First-principles data

compound, symmetry, case, theory, remark, CQ(⁹¹Zr) [MHz]
monoclinic ZrO2, P21/c, "C on O's site next to F on O's site, charge 0, spin 1/2, on the O site with 4 Zr at a mean 2.21 Å and the O site with 3 Zr at a mean 2.09 Å, about C1 symmetry, nucleus: Zr with 6 O at 2.07 to 2.33 Å and 1 C at 2.20 Å, 2.2 Å from the atom with the most spin", PBEsol on HSE06 geometries, "this charge is never the stable one; the sign means little, as η is near 1", -30.3
HZO, Pc, "complex of an Y substitutional on Zr and an interstitial H atom, polar orthorhombic phase, Hf and Zr in alternate (001) planes, charge -1, spin 1/2, about C1 symmetry, nucleus: Zr with 7 O at 2.11 to 2.28 Å and 1 H at 2.50 Å, with the most spin", PBEsol on HSE06 geometries, not checked against measurements; this charge is never the stable one, 24.4